DFT results

formula & case & functional & remark & stable charge state at the VBM of Si0.75Ge0.25 [e] & charge state with the lowest formation energy for EF at the CBM of Si0.75Ge0.25 [e] \\
\hline
Si dangling-bond defect backed by Ge, O and Si, one each, near the interface of HfO2/SiO2 on Si0.75Ge0.25(001) strained to Si & 0.6 Å deep in Si0.75Ge0.25, from interface 1 at its top (001) face bordering SiO2 & TASK & one site in one model; shallow levels aren't counted & 1 & 0.00 \\
H interstitial at the interface of coherently strained Si0.75Ge0.25 on Si(001) & 4.1 Å into Si0.75Ge0.25 from interface 1, bonded to 1 Ge + 1 Si at charge +1 and to 1 Si at charge -1 & TASK & one site in one model; shallow levels aren't counted & 1 & -1 \\